compound  symmetry  case  method  remark  Fermi-contact hyperfine coupling a for silicon-29 [MHz]  silicon-29 dipolar hyperfine coupling constant (A∥ − A_iso)/2 [MHz]
diamond cubic Si  Fd-3m  In on Si's site next to Pt on Si's site, charge 0, spin 1/2, about Cs symmetry, nucleus: Si with 4 Si at 2.34 to 2.36 Å, 6.13 Å from the atom with the most spin, mean of 2 alike  HSE06 hybrid DFT  the isotropic part lacks core polarization  -21.2  -4.95
4H-SiC  P63mc  Sc on Si's site next to interstitial O, 4H polytype, charge +1, spin 1, on the quasi-cubic site of Si, about C1 symmetry, nucleus: Si with 1 O at 1.68 Å and 3 C at 1.84 to 1.86 Å, 2.63 Å from the atom with the most spin  PBEsol on HSE06 geometries  the ground state is unsure; the isotropic part lacks core polarization  -14.6  -1.90
β-Si3N4  -  Ge(Si)–Ge(Si) complex, charge -1, spin 1/2, about C1 symmetry, nucleus: Si with 4 N at 1.65 to 1.74 Å, 3.02 Å from the atom with the most spin  HSE06 hybrid DFT  this charge is never the stable one; the isotropic part lacks core polarization  -41.3  -4.36
HfSiO4  I41/amd  Al(Si)–P(Si) complex, charge +1, spin 1/2, about Cs symmetry, nucleus: Si with 4 O at 1.63 Å, 3.31 Å from the atom with the most spin  HSE06 hybrid DFT  the isotropic part lacks core polarization  1.53  -0.32
zinc-blende Si0.5Ge0.5  -  Ni(Si) center, an ordered alloy, charge +1, spin 1/2, about C3v symmetry, nucleus: Si with 4 Ge at 2.40 Å, 7.86 Å from the atom with the most spin, mean of 3 alike  PBEsol on HSE06 geometries  sensitive to the k-mesh; rough, as it's sensitive to the k-mesh; the isotropic part lacks core polarization  -2.76  -1.23